At the PBE+U level, monoclinic CsFe4O5F [No. 12] shows a formation energy per atom of -1.45 eV atom⁻¹.
At the DFT-LDA level, rhombohedral ScInGa2O6 [No. 146] (R3 configuration, 50% heteroatomic pairs) (remark: doubtful: it includes the strain energy of another functional's geometry) shows a formation energy per atom of -2.50 eV atom⁻¹.